According to transition-state theory on r2SCAN+rVV10, the reaction O-SiH3* + tBuOH → O-SiH2(OtBu)* + H2 (co-reactant's ligand exchange; following O-H* + SiH3(NiPr2) → O-SiH3* + HNiPr2; the grafted Si is bonded to one O of the surface) on (101) surface of α-cristobalite SiO2 with 4.9 Q³ silanols per nm² (1.63 nm² cell) (remark: this method missed its lab check on barriers; a higher saddle may lie on the way) has a log10(k/s⁻¹) from the adsorbed state at 100 °C of -7.4, a log10(k/s⁻¹) from the adsorbed state at 200 °C of -3.5, a log10(k/s⁻¹) from the adsorbed state at 300 °C of -1.0 and a log10(k/s⁻¹) from the adsorbed state at 400 °C of 0.8.